Calculated properties

Task: estimate the r2SCAN+rVV10 result for a surface Ga atom (bonded to 4 O, and to O of the adsorbate; 2.4 Å below the adsorbate-free surface's top heavy atom) beside intact adsorbed acetic acid on InGaZnO4 (amorphous, 6.9 surface OH per nm²) (adsorption density 0.86 nm⁻²) (remark: one small patch, and a learned potential made the glass; the surface is metastable, as it has a lower form).
Answer: min. Ga-O bond distance 1.85 Å, distance from Ga to its farthest bonded O neighbor 1.95 Å and surface–adsorbate Ga–O bond length 2.17 Å